Calculated properties

Within r2SCAN, In substituted for Al at the (211) twin boundary of θ-phase CuAl2 (substituting for Al 3.3 Å from the boundary plane, one solute atom per 0.74 nm²) (remark: not checked against measurements) is found to have a ΔE_seg from a substitutional site in bulk CuAl2 (negative = attractive) of -0.09 eV. Within r2SCAN, Mn substituting for Cu at the coincidence interface of Al-terminated θ-CuAl2(001) with Ta-terminated WC-type TaN(0001) (one solute atom per 1.08 nm², matched at 3:15 surface cells, rotated by 15°, TaN strained by 0.1% and -3.7%) (remark: not checked against measurements; an idealized interface, with no sites tried inside the TaN) is found to have an energy change on moving the solute from a substitutional site in bulk CuAl2 to the most stable segregation site of -0.43 eV.